## Au6PdZn5 [Cmmm, orthorhombic]
DFT (r2SCAN) results
shear modulus: 20.6 GPa
Young's modulus: 58.7 GPa
Poisson ratio: 0.42
density: 14.1 g/cm³
hydrostatic bulk modulus: 130 GPa
universal anisotropy index: 5.6

## Mo2Si3Ti3 [Amm2, orthorhombic]
DFT (r2SCAN) results
magnetisation: 0.037 T
spin polarisation at Fermi level: -3 %

## Ni6P3Zn [Cmc21, orthorhombic]
DFT (r2SCAN) results
states at the Fermi level per eV per atom of its element (Ni 3d): 0.38
states at the Fermi level per eV per atom of its element (Zn 3d): 0.006
states at the Fermi level per eV per atom of its element (P 3p): 0.27

## PrOF [R-3m]
DFT (r2SCAN) results
energy of formation: -4.04 eV/atom